Calculated properties

* orthorhombic Zn(NH<sub>3</sub>)CO<sub>3</sub> in No. 33: r2SCAN+rVV10 shifted to the HSE06 gap long-wavelength refractive index 1.56, ion-clamped dielectric constant 2.43, refractive index at a wavelength of 589 nm 1.57, double refraction at long wavelengths 0.089, double refraction for 589 nm light 0.093, reciprocal dispersive power 65
* trigonal LiCaAlF<sub>6</sub> in No. 163: r2SCAN shifted to the HSE06 gap long-wavelength refractive index 1.39, ion-clamped dielectric constant 1.94, refractive index at a wavelength of 589 nm 1.40, double refraction at long wavelengths 0.001, double refraction for 589 nm light 0.001, reciprocal dispersive power 130 [lab value: refractive index 1.39 (trigonal, single crystal, average index)]
* P2-NaCoO<sub>2</sub>: r2SCAN+U shifted to the HSE06 gap long-wavelength refractive index 2.13, ion-clamped dielectric constant 4.53, refractive index at a wavelength of 589 nm 2.21, double refraction at long wavelengths 0.233, double refraction for 589 nm light 0.265, reciprocal dispersive power 19
* orthorhombic Cs<sub>2</sub>MnSe<sub>2</sub> in No. 72: r2SCAN+rVV10 shifted to the HSE06 gap long-wavelength refractive index 2.06, ion-clamped dielectric constant 4.23, refractive index at a wavelength of 589 nm 2.16, double refraction at long wavelengths 0.104, double refraction for 589 nm light 0.134, reciprocal dispersive power 13